According to r2SCAN meta-GGA, the (100) surface of Fe4Ir (space group I4/m) (ending in Fe over Fe and Ir) has a mean of the two principal surface stresses (tension positive) of 2.8 N/m.
According to r2SCAN meta-GGA, the (10-10) face of CuLuSi (space group P63/mmc) (terminated by a half layer of Lu, with CuSi beneath) has a mean of the two principal surface stresses (tension positive) of -0.3 N/m.
At the r²SCAN+rVV10 level, the (001) face of InBiSe2 (space group C2/m) (terminated by a half layer of In, with Se beneath) shows a mean of the two principal surface stresses (tension positive) of -0.6 N/m.
At the r2SCAN meta-GGA level, the (100) surface of Nb (space group Im-3m) (ending in Nb over Nb) shows a mean of the two principal surface stresses (tension positive) of 0.9 N/m.
At the r2SCAN meta-GGA level, the (110) face of Ag3Pt (space group Pm-3m) (terminated by a half layer of PtAg, with 2 Ag beneath) shows a mean of the two principal surface stresses (tension positive) of 1.5 N/m.
At the r2SCAN meta-GGA level, the (001) face of AlGd2Ge2 (space group C2/c) (terminated by a half layer of Al, with Gd beneath) shows a mean of the two principal surface stresses (tension positive) of 1.3 N/m.
At the r²SCAN+U level, the (100) surface of Cs3MnF7 (space group P4/mbm) (ending in Cs over F) shows a mean of the two principal surface stresses (tension positive) of 0.2 N/m.
According to r2SCAN meta-GGA, the (001) face of Ga3ZnTi4 (space group Fmmm) (terminated by a half layer of ZnGa, with 2 Ti beneath) has a mean of the two principal surface stresses (tension positive) of 1.1 N/m.
According to r2SCAN meta-GGA, the (001) surface of NiBi2 (space group C2/m) (ending in Bi over Bi and Ni) has a mean of the two principal surface stresses (tension positive) of 0.3 N/m.
At the r2SCAN meta-GGA level, the (001) surface of Ca2AgSi3 (space group Fmmm) (ending in half a plane of Ca over AgSi) shows a mean of the two principal surface stresses (tension positive) of -0.3 N/m.
According to r2SCAN meta-GGA, the (001) face of In3Rh2Ba2 (space group C2/m) (terminated by a half layer of In, with Rh beneath) has a mean of the two principal surface stresses (tension positive) of 0.4 N/m.
According to r2SCAN meta-GGA, the (100) face of CdCu2Gd2 (space group P4/mbm) (Gd-terminated, with Cu beneath) has a mean of the two principal surface stresses (tension positive) of 1.0 N/m.
At the r²SCAN+rVV10 level, the (101) face of Sn2Te3 (space group Pnma) (terminated by a half layer of Te, with Te, a half layer of Te and Sn beneath) shows a mean of the two principal surface stresses (tension positive) of 0.5 N/m.
At the r2SCAN meta-GGA level, the (010) face of Ti3SiC (space group Cmcm) (terminated by a half layer of Si, with 2 Ti beneath) shows a mean of the two principal surface stresses (tension positive) of 0.5 N/m.
According to r2SCAN meta-GGA, the (100) face of PtErSb (space group F-43m) (terminated by a half layer of Pt, with ErSb beneath) (remark: 4f levels left out) has a mean of the two principal surface stresses (tension positive) of 0.3 N/m.
According to r2SCAN meta-GGA, the (110) face of Al4Co5Si (space group P4/mmm) (Al4Co5Si-terminated, with Al4Co5Si beneath) has a mean of the two principal surface stresses (tension positive) of 3.3 N/m.